Formula & Space group & Case & Theory & Result & observed \\
\hline
MoTe & P63/m & - & r2SCAN+rVV10 & bulk modulus 29 GPa & - \\
LiZnGaAs₂ & P4̄m2 & - & DFT-r2SCAN & net moment 0.00 μB per atom & - \\
Sc10O6Se9 & C2/m & - & r2SCAN+rVV10 & Young's modulus 141 GPa & - \\
ZnMnO₂ & I4̄2d & - & r2SCAN+U & energy of formation -1.82 eV per atom & - \\
Ta₂B₂C & R3̄m & - & r2SCAN with the coupling to phonons & Sommerfeld coefficient γ in r2SCAN 5.51 mJ/(mol K²) & - \\
Fe₂TiO₅ & C2/c & - & HSE06, on the structure from r2SCAN+U & electronic permittivity 5.86 & - \\
Hf₄S₇Cl & P3m1 & - & r2SCAN+rVV10 & energy of formation -1.81 eV per atom & - \\
FePtSb₆ & Pn3̄ & - & DFT-r2SCAN & bulk modulus 95 GPa & - \\
BeSiO₃ & Ibam & temperature: 300, grain: 20 & Boltzmann equation in PET-MAD, on a structure that the potential relaxed and DFT didn't & mean lattice thermal conductivity in grains of 20 nm at 300 K by the Boltzmann equation in a learned potential 8.38 W/(m K) & - \\
Nb₃I₈ & P3m1 & - & r2SCAN+D4 & density 5.83 g/cm³; energy above competing phases 8 meV/atom & Nb3I8 (β, R-3m): density 6.171 g/cm³ (X-ray density) \\
ZnGa2GeP4 & I-4 & temperature: 300 & DFT-r2SCAN & lattice thermal conductivity along c at 300 K by the Boltzmann equation in r2SCAN 56.18 W/(m K) & - \\
Y₂Ge₂O₇ & Fd3̄m & temperature: 300 & Boltzmann equation in PET-MAD, on a structure that the potential relaxed and DFT didn't & mean lattice thermal conductivity at 300 K by the Boltzmann equation in a learned potential 8.82 W/(m K); lattice thermal conductivity in its best direction at 300 K by the Boltzmann equation in a learned potential 8.82 W/(m K); lattice thermal conductivity in its worst direction at 300 K by the Boltzmann equation in a learned potential 8.82 W/(m K); ratio of the best direction's lattice thermal conductivity to the worst's at 300 K by the Boltzmann equation in a learned potential 1.00; mean lattice thermal conductivity with one isotope of each element at 300 K by the Boltzmann equation in a learned potential 8.87 W/(m K); mean width of the phonons, as a share of their frequency, at 300 K by the Boltzmann equation in a learned potential 1.91 % & - \\
K₃NaMo₂O₈ & P3̄m1 & - & r2SCAN+rVV10 & net moment 0.00 μB per atom & - \\
Li₂GeP₂ & I4̄2d & - & r2SCANh & net moment 0.00 μB per atom & - \\
TiMo₂C₃ & P6̄m2 & - & DFT-r2SCAN & resistivity at 300 K of a square wire 8 nm wide in r2SCAN, with any correction for spin-orbit coupling 43.3 μΩ cm; Drude lifetime of the electrons at 300 K in r2SCAN, with any correction for spin-orbit coupling 28.3 fs; phonon-limited resistivity at 77 K by Ziman's formula in r2SCAN, with any correction for spin-orbit coupling 1.27 μΩ cm; plasma energy in r2SCAN, with any correction for spin-orbit coupling 2.54 eV; rise of the phonon-limited resistivity with temperature at 300 K 0.515 % per K; ratio of the highest to the lowest resistivity by direction in r2SCAN, with any correction for spin-orbit coupling 2.87 & - \\
AsS₂ & P2₁ & - & r2SCAN+rVV10 & bulk modulus 18 GPa & - \\